amorphous InGaZnO4 of low density (5.24 g/cm³), Zn atom (bonded to 4 O; 2.10 Å from the defect) at an O vacancy (charge +2; the missing O was bonded to 1 In, 2 Ga and 1 Zn; nearest metals Ga at 1.9 Å, Ga at 2.0 Å, Zn at 2.1 Å, In at 2.5 Å and Zn at 3.7 Å) by LAK on r2SCAN geometries (remark: such values missed their lab check; a learned potential made the glass; includes a lasting rearrangement of the glass; the sign means little, as η is near 1) => nuclear quadrupole coupling constant C_Q of ⁶⁷Zn 26.2 MHz
amorphous indium zinc oxide with an atomic In:Zn ratio of 1:3, Zn atom (bonded to 4 O; 2.46 Å from the defect) at an O vacancy (charge 0; the missing O was bonded to 1 In and 3 Zn; nearest metals Zn at 1.4 Å, Zn at 1.8 Å, In at 2.0 Å, Zn at 2.5 Å and Zn at 3.1 Å) by LAK on r2SCAN geometries (remark: such values missed their lab check; a learned potential made the glass; the structure isn't a minimum in HSE06; the sign means little, as η is near 1) => nuclear quadrupole coupling constant C_Q of ⁶⁷Zn 15.4 MHz
a-In–Ga–Zn–O with cation ratio In:Ga:Zn = 1:1:2, Zn atom (bonded to 4 O; 2.59 Å from the defect) at interstitial H (charge +1; as a hydroxyl; nearest metals Ga at 2.4 Å, Zn at 2.5 Å, Zn at 2.6 Å, Zn at 2.8 Å and Ga at 2.9 Å) by HSE06 on r2SCAN geometries (remark: such values missed their lab check; a learned potential made the glass) => nuclear quadrupole coupling constant C_Q of ⁶⁷Zn -18.8 MHz
amorphous indium zinc oxide with an atomic In:Zn ratio of 1:1, Zn atom (bonded to 4 O at 1.93 to 2.06 Å), defect-free, quenched sample 4 by r2SCAN (remark: such values missed their lab check; a learned potential made the glass) => nuclear quadrupole coupling constant C_Q of ⁶⁷Zn 25.4 MHz, η_Q 0.42